| crystal | space group | system | method | remark | result |
|---|---|---|---|---|---|
| ZB GaAs | - | Si-for-As substitution paired with a Ga-on-As antisite, defect charge 0, electron spin 1/2, point symmetry ~C1 | hybrid DFT (HSE06) | sensitive to the k-mesh | net spin on all the As atoms 0.41 electrons; net spin on all the Ga atoms 0.58 electrons; net spin on all the Si atoms 0.01 electrons |
| hydroxylated monoclinic ZrO₂ (1̄11) facet with 4.5 μ-OH groups per nm² | - | F atom (bonded to B, and to Zr of the surface; accepting an H bond from O; one of 2 alike) of intact adsorbed BF3, adsorbed at an areal density of 0.75/nm² | HSE06 ΔSCF on r²SCAN+rVV10 geometries | not checked against measurements; a bond of the surface opens | core-level F 1s binding-energy shift (relative to F bonded to B in gaseous BF3) -3.73 eV |
| gaseous Sn(vinyl)2 | - | name: divinyltin | G0W0@ωB97X-D3(BJ)//ωB97X-D3(BJ) | not checked against measurements | binding energy of occupied level 8 (counted from the highest, with levels of like energy grouped) 16.0 eV; binding energy of occupied level 9 (counted from the highest, with levels of like energy grouped) 18.5 eV; binding energy of occupied level 10 (counted from the highest, with levels of like energy grouped) 18.9 eV; binding energy of occupied level 11 (counted from the highest, with levels of like energy grouped) 23.9 eV |
| hydroxylated α-cristobalite SiO₂(101) (single silanols, 4.9 OH/nm²) | - | band of the rock of CH3 bonded to C (the lower in wavenumber of 2 such; 4 modes per cell) at the reacting site after the step O-H* + Ru(EtCp)(dmpd) → O-Ru(dmpd)* + EtCpH (dmpd = 2,4-dimethylpentadienyl), cell covering 1.6 square nanometres | r²SCAN+rVV10 | such values missed their lab check in r2SCAN+rVV10; the product may have lower forms | harmonic wavenumber of the band's lowest mode 993 cm-1; harmonic wavenumber of the band's highest mode 1042 cm-1 |
| clean β-Si₃N₄(0001) surface | - | C atom (in C3H7O; bonded to 3 H and C; C-C 1.51 Å) of reacted iPrOH (split into C3H7O (on Si) and H (on N)), adsorbed at an areal density of 0.67/nm² | r²SCAN on r²SCAN+rVV10 geometries | the surface is metastable, as it has a lower form; other products may be lower | Bader charge of C (ground state) 0.02 e; Bader charge of C (with the core hole, counting its charge) -1.10 e; adsorbate's gain of Bader electrons with the core hole (which overstates the charge transfer) 0.09 |
| wurtzite GaN | P6₃mc | In-for-Ga substitution paired with a Fe-for-Ga substitution, charge 0, spin 5/2, about Cs symmetry, nucleus: Ga with 4 N at 1.94 to 1.96 Å, 3.19 Å from the atom with the most spin, mean of 2 alike | hybrid DFT (HSE06) | the isotropic part lacks core polarization | isotropic ⁶⁹Ga hyperfine coupling a 6.12 MHz; axial ⁶⁹Ga hyperfine coupling b (A∥ = a + 2b) 0.96 MHz |
| baddeleyite-type HfO₂ | - | Rh-for-Hf substitution, charge 0, spin 1/2, about C1 symmetry, nucleus: Hf with 7 O at 2.04 to 2.25 Å, 3.85 Å from the atom with the most spin | PBEsol on HSE06 geometries | hardly checked against measurements for such a metal; the isotropic part lacks core polarization | isotropic ¹⁷⁷Hf hyperfine coupling a 4.40 MHz; axial ¹⁷⁷Hf hyperfine coupling b (A∥ = a + 2b) 1.29 MHz |
| silicon (111) surface, initially bare with a (2×2) adatom and rest-atom structure, with 5.2 × 10¹⁴ I atoms/cm² adsorbed | - | reaction HI(g) → I(surface) + 1/2 H2(g), simulation cell with a 1.53 nm² cross-section parallel to the surface | RPBE//r²SCAN+rVV10 | r2SCAN+rVV10 missed its lab check on metals; a rebuilt layer, which a real surface needn't reach | mean reaction energy (from zero up to this coverage) -1.36 eV |